Calculated properties

La$_{3}$AlS in Pm$\bar{3}$m was studied in PET-OMat-S (machine-learned potential), where its volume per atom equals 32.8 A^3/atom. Rb2KNaPt2C4 in Cm was studied in DFT-HSE06, where its volume per atom equals 24.5 A^3/atom. Within DFT-PBEsol, In$_{2}$H$_{2}$O$_{2}$SeS in Pm is found to have a volume per atom of 16.2 A^3/atom. Within MACE-MPA-0 (machine-learned potential), ScCoNi$_{2}$B$_{2}$ in Cccm is found to have a volume per atom of 10.3 A^3/atom.